First-principles data

Formula	Case	Method	Remark	Binding energy of 2 F atoms relative to separate interstitials 6.3 Å into amorphous InGaZnO4 (positive if bound), Fermi level at the amorphous InGaZnO4 valence-band edge [eV]	Energy gained by binding 2 separate interstitial F atoms from 6.3 Å into a-InGaZnO4 (positive if bound), E_F at the middle of the a-InGaZnO4 band gap [eV]
complex of one oxygen vacancy and 2 fluorine atoms near the a-Al2O3/a-InGaZnO4 interface	in the amorphous InGaZnO4, 2.4 Å away from interface 1	HSE06	one site in one model; a nearby site is lower; a lower state of another sort isn't counted; a lower structure may be missing; not checked against measurements	-2.63	2.62